First-principles data

Within GGA-PBEsol, monoclinic Au2InSn (Cm, no. 8) is found to have a density of states within about 0.4 eV of the Fermi level of 0.391 states/eV per atom. Within HSE, orthorhombic Ca2BiI (Imma, no. 74) (remark: doubtful: it includes the strain energy of another functional's geometry) is found to have a formation energy of -1.3 eV/atom. Within PET-OMat-S (machine-learned potential), tetragonal Mn3PtPd2 (P4/mmm, no. 123) (remark: not the ground state) is found to have a shear modulus (Hill average) of 45.65 GPa, a Young's modulus (Hill average) of 121.6 GPa, an elastic constant C11 of 168.8 GPa, an elastic constant C12 of 69.42 GPa, an elastic constant C13 of 117.1 GPa and an elastic constant C33 of 151.1 GPa. Within GGA-PBEsol, hexagonal V2MoTiN4 (P-6m2, no. 187) is found to have a bulk modulus of 337 GPa. monoclinic La3Sn4Ge2 (C2/m, no. 12) (using the La3Al4Ge2 cell parameters) was studied in HSE, where its density of states within about 0.2 eV of the Fermi level equals 0.507 states/eV per atom. Na2UF6 (Immm) was studied in r²SCAN, where its elastic Debye temperature equals 298.7 K. orthorhombic NbMoSe4 (Cmm2, no. 35) was studied in rev-vdW-DF2, where its formation energy equals -0.8 eV/atom. Within GGA-PBEsol, tetragonal WRu8 (I4/mmm, no. 139) is found to have a bulk modulus of 339 GPa. LiCu2InTiSe4 (P-42m) was studied in HSE, where its density equals 4.345 g/cm³, its mean distance to the nearest neighbour equals 2.512 Å, its lattice constant a equals 5.941 Å, its lattice constant c equals 6.633 Å and its mean distance from the Li site to its 4 nearest neighbours equals 2.741 Å. Within HSE, orthorhombic CdZn3S2Se2 (Pmm2, no. 25) is found to have a bulk modulus of 64 GPa. trigonal Rb2KNb3O9 (P3m1, no. 156) (under an applied pressure of 6 GPa) was studied in revPBE0, where its onset of strong absorption (10 per μm) equals 5.361 eV, its reflectance at 589 nm equals 13.21 %, its refractive index at 589 nm equals 2.142, its extinction coefficient at 589 nm equals 0.000, its refractive index at 193 nm equals 2.730 and its extinction coefficient at 193 nm equals 1.135. Within HSE, trigonal SrIr2O6 (P-31m, no. 162) is found to have a net magnetic moment of 0.4 μB/atom. Within r²SCAN, monoclinic In6NP3As2 (Pm, no. 6) is found to have a volume of 25 Å³/atom. orthorhombic WIrCo2 (Cmcm, no. 63) ((010) in-plane biaxial strain of -1.6%) was studied in GGA-PBEsol, where its lattice constant a equals 5.207 Å, its lattice constant b equals 9.054 Å, its lattice constant c equals 4.084 Å, its density equals 17.04 g/cm³, its mean distance to the nearest neighbour equals 2.512 Å and its shortest distance from W to its first shell of neighbours equals 2.526 Å. When unstrained YCrO3 (Pnma) is measured, the ordered moment is 2.96 μB (for Cr, 4.2 K). orthorhombic YCrO3 (yttrium chromite) (Pnma, no. 62) (uniaxially strained by +1.6% along [100], zero transverse strain) was studied in r2SCAN+rVV10 (remark: not the ground state), where its hole mass (harmonic mean over directions) equals 2.728 m_e and its largest spin moment on one atom equals 2.831 μB. Within rVV10, triclinic C4H10N4Te2 (P-1, no. 2) (under an applied pressure of 4 GPa) is found to have a hole mass (harmonic mean over directions) of 1.189 m_e.